Within r²SCAN, RbLuO2 (#166) is found to have a high-frequency dielectric constant ε_∞ of 3.54, a min. optical phonon freq. (Γ point) of 71 cm⁻¹ and a maximum phonon frequency ω_max at Γ (with NAC) of 501 cm⁻¹.